formula; symmetry; case; functional; result
TiTa2Mo5; I4/mmm; +1.6% uniaxial strain along [110]; HSE12; density of states within about 0.2 eV of the Fermi level 0.555 states/eV per atom
orthorhombic Pt5NiGe3; Amm2; under 12 GPa pressure; GGA-PBEsol; density of states within about 0.2 eV of the Fermi level 0.249 states/eV per atom
epsilon-Ag3Sn; Pmmn; +1% biaxial strain in the (100) plane; HISS; density of states within about 0.2 eV of the Fermi level 0.222 states/eV per atom
tetragonal YFe2GeP; I4mm; +1.2% [110] uniaxial strain; AM05; density of states within about 0.2 eV of the Fermi level 0.549 states/eV per atom
hexagonal Hf3IrAu2Al3; P-62m; under 12 GPa pressure; MS0; density of states within about 0.2 eV of the Fermi level 0.421 states/eV per atom
tetragonal Ti5ZnPb2; I4/mmm; -; optB88-vdW; density of states within about 0.2 eV of the Fermi level 1.213 states/eV per atom
orthorhombic CoPt2Cu3; Pmmm; biaxially strained by +0.5% in the (001) plane; DFT-LDA; "density of states within about 0.2 eV of the Fermi level 0.733 states/eV per atom; spin polarisation near the Fermi level -44.10 %; largest spin moment on one atom 1.768 μB; orbital moment of the most magnetic element 0.013 μB; energy relative to the unstrained cell 0.703 meV/atom; mean in-plane stress, positive in tension 1.801 GPa"
CaWMnP2; I-4m2; +2% uniaxial strain along [100]; PBEsol+SOC; "density of states within about 0.2 eV of the Fermi level 0.640 states/eV per atom; largest spin moment on one atom 2.315 μB; largest orbital moment on one atom, in size 0.087 μB"